Computed values

r2SCAN gives an O atom (bonded to 2 In and 1 Zn; 3.11 Å from the defect) at interstitial H (charge -1; as a hydroxyl; nearest metals Ga at 2.4 Å, In at 2.5 Å, Zn at 2.6 Å, In at 2.6 Å and Ga at 3.5 Å) in amorphous InGaZnO4 quenched at 3 K/ps (remark: such values missed their lab check; a learned potential made the glass; metals trap two of the electrons, and in HSE06 such forms are almost never as stable as charge +1; includes a lasting rearrangement of the glass) a ¹⁷O quadrupole coupling constant (C_Q) of 3.01 MHz and a quadrupolar asymmetry parameter ηQ of 0.70.
HSE06-D3(BJ)//r2SCAN+rVV10 with a ωB97M-V cluster correction predicts that the etch step (*O)2SiF2 + COF2(g) → (*O)SiF3 + *OCOF (COF2 breaking the Si-O back bond; once the site has reacted with 1 HF) on a-SiO2 with 4.1 surface OH sites per nm² (Si site with initial bond lengths Si-F 1.57, 1.58 Å and Si-O 1.59, 1.61 Å, breaking the 1.61 Å bond, 1.45 nm² cell) (remark: r2SCAN+rVV10 missed its lab check on barriers; one patch of a glass that a learned potential made; one site of one small amorphous model; the surface is metastable, as it has a lower form) has a barrier height ΔE‡ above the adsorbed pre-reaction complex of 2.04 eV, a barrier height relative to the separated reactants of 1.52 eV and an Ea,rev of 2.05 eV.